DFT results

Q: What does r²SCAN+rVV10 give for a C atom (in C12H34N4Zr; bonded to 3 H and N; one of 4 alike) of reacted Zr(NEtMe)4 (turned into C12H34N4Zr (with H2 from the slab, on O)) on amorphous SiO2 with 4.1 OH per nm² (coverage 0.69 per nm²) (remark: one small patch, and a learned potential made the glass; the surface is metastable, as it has a lower form; other products may be lower)?
A: The interatomic distance between bonded C and H atoms is 1.10 Å, the interatomic distance between bonded C and N atoms is 1.46 Å and the vertical position with respect to the top non-H surface atom prior to adsorption is 2.1 Å.